DFT results

Crystal & System & Functional & Result \\
\hline
gaseous CuCl(OH) & name: chloro(hydroxo)copper & ωB97M-V//ωB97X-D3(BJ) & Cu 3d share of the extra electron's orbital in the relaxed anion 61 %; O 2p share of the extra electron's orbital in the relaxed anion 28 %; Cl 3p share of the extra electron's orbital in the relaxed anion 10 %; root-mean-square radius of the extra electron's orbital in the relaxed anion 1.4 Å \\
gaseous Cu(acac)2 & name: bis(acetylacetonato)copper & ωB97M-V//ωB97X-D3(BJ) & Cu 3d share of the extra electron's orbital in the relaxed anion 76 %; O 2p share of the extra electron's orbital in the relaxed anion 17 %; C 2p share of the extra electron's orbital in the relaxed anion 4 %; root-mean-square radius of the extra electron's orbital in the relaxed anion 1.4 Å \\